Simulation summary

With GGA-PBEsol, we obtain for neutral C$_\text{i}$ in ZrV$_{3}$Mo$_{2}$N$_{6}$ (space group P3m1) (48-atom simulation cell) a density of states within about 0.4 eV of the Fermi level of 0.483 states/eV per atom.